Calculated properties

Formula, Theory, Remark, Result
hexagonal LaSeF(10-10)/rhombohedral KNdS2(10-14) junction, r2SCAN+rVV10, -, work of separation 0.69 J/m²; shortest distance across 2.29 Å; interface dipole 0.36 eV
crystalline Zr3TiN4/HfO2 interface, DFT-r2SCAN, a learned potential made the glass; this method failed its lab check, effective work function 3.466 eV